Calculated properties

1. NiAs-type AlP [P63/mmc]: r2SCAN (remark: doubtful) density of states within about 0.4 eV of the Fermi energy 0.168 states/eV per atom
2. Ti2GaC MAX phase [P63/mmc], In substituting for Ti, 1 in 16: r2SCAN density of states within about 0.4 eV of the Fermi energy 0.347 states/eV per atom
3. Ta5B2Si [Fmmm], Sn substituting for Si, 1 in 4: HSE03 density of states within about 0.4 eV of the Fermi energy 0.269 states/eV per atom
4. γ-Nb4N3 [I4/mmm], Ca_Nb (5-fold site), substituted fraction x = 1/20: HSE06 density of states within about 0.4 eV of the Fermi energy 0.319 states/eV per atom
5. Ti4Mo2Ge5 [C2/c]: r²SCAN+SOC density of states within about 0.4 eV of the Fermi energy 0.578 states/eV per atom
6. Nb3Mo3SnGe [R3]: r²SCAN+SOC density of states within about 0.4 eV of the Fermi energy 0.431 states/eV per atom
7. FeCoPd2P2 [P-4m2], Ag_Pd, substituted fraction x = 1/8: r²SCAN+SOC density of states within about 0.4 eV of the Fermi energy 0.486 states/eV per atom
8. Sr2CaGa2Ge2 [Immm], neutral Ca_Sr, calculated in a cell of 35 atoms: vdW-DF density of states within about 0.4 eV of the Fermi energy 0.298 states/eV per atom
9. Ni3In2Se2 [R-3m], Al substituting for Ni, 1 in 12: PBEsol density of states within about 0.4 eV of the Fermi energy 0.464 states/eV per atom
10. LaB7C [P-6m2]: optPBE-vdW density of states within about 0.4 eV of the Fermi energy 0.395 states/eV per atom
11. WGeSi [P4mm], Ga_Si (next to 1 Ge, 4 Si and 5 W), substituted fraction x = 1/16: SOGGA11 density of states within about 0.4 eV of the Fermi energy 0.202 states/eV per atom
12. TaMoCo3Al7 [P1]: PBEsol density of states within about 0.4 eV of the Fermi energy 0.720 states/eV per atom
13. Ir2Al8Ge [C2/m], Sn_Al (15-fold site), doped with 12.5% tin: r²SCAN+SOC density of states within about 0.4 eV of the Fermi energy 0.189 states/eV per atom
14. fluorite-type PtAl2 [Fm-3m], Ag substituting for Al, 1 in 16: rev-vdW-DF2 density of states within about 0.4 eV of the Fermi energy 0.394 states/eV per atom
15. Pt2AgSn4 [R-3m], Al_Sn (4-fold site), substituted fraction x = 1/16: r2SCAN density of states within about 0.4 eV of the Fermi energy 0.339 states/eV per atom
16. Tl5Te3 [I4/mcm], neutral Tl_Te (8-fold site), calculated in a cell of 32 atoms: LDA density of states within about 0.4 eV of the Fermi energy 0.231 states/eV per atom
17. Pt9CuSn2 [P4/mmm]: PBEsol density of states within about 0.4 eV of the Fermi energy 0.751 states/eV per atom
18. YScPt [P31m]: r2SCAN density of states within about 0.4 eV of the Fermi energy 0.933 states/eV per atom
19. AuAg3 [Pnma]: PBEsol density of states within about 0.4 eV of the Fermi energy 0.252 states/eV per atom
20. Zn12In [C2/m]: r²SCAN+SOC density of states within about 0.4 eV of the Fermi energy 0.316 states/eV per atom
21. A15 Ti3Au, W_Au, doped with 12.5% tungsten: HSE06 density of states within about 0.4 eV of the Fermi energy 0.748 states/eV per atom
22. δ-AuSn [P63/mmc], Si substituting for Sn, 6.25% Si: WC density of states within about 0.4 eV of the Fermi energy 0.333 states/eV per atom
23. IrSn2 [Fm-3m], As_Sn, substituted fraction x = 1/16: HSE06 density of states within about 0.4 eV of the Fermi energy 0.348 states/eV per atom
24. Nb2Al [I4/mcm], Zn_Al, substituted fraction x = 1/16: r2SCAN density of states within about 0.4 eV of the Fermi energy 0.660 states/eV per atom
25. V5Au [Cmmm]: LDA density of states within about 0.4 eV of the Fermi energy 1.053 states/eV per atom
26. MgMnAu2 [P4/mmm], Zn_Mg, substituted fraction x = 1/8: r2SCAN density of states within about 0.4 eV of the Fermi energy 0.339 states/eV per atom, degree of spin polarisation around EF -20.51 %, net magnetic moment of the simulation cell (spin only) 35.28 Bohr magnetons, maximum atom-resolved spin moment 4.312 Bohr magnetons
27. Au5Ag4In3 [Cm]: HSEsol (remark: doubtful) density of states within about 0.4 eV of the Fermi energy 0.217 states/eV per atom
28. NpPd2Si2 [I4/mmm]: HSE06 (remark: not the ground state) density of states within about 0.4 eV of the Fermi energy 0.484 states/eV per atom, degree of spin polarisation around EF -1.66 %, maximum atom-resolved spin moment 3.705 Bohr magnetons
29. 1T-tantalum disulfide, Zr_Ta, doped with 11.1% zirconium: LDA density of states within about 0.4 eV of the Fermi energy 0.451 states/eV per atom
30. Ta4Mo3 [I4/mmm]: r2SCAN density of states within about 0.4 eV of the Fermi energy 0.867 states/eV per atom
31. TiMo3S4Se4 [P3m1], Br_S (site 1 of 4), substituted fraction x = 1/16: LDA density of states within about 0.4 eV of the Fermi energy 0.288 states/eV per atom
32. pentatungsten trisilicide (W5Si3) [C2/c], Hf_W (15-fold site), substituted fraction x = 1/20: WC density of states within about 0.4 eV of the Fermi energy 0.518 states/eV per atom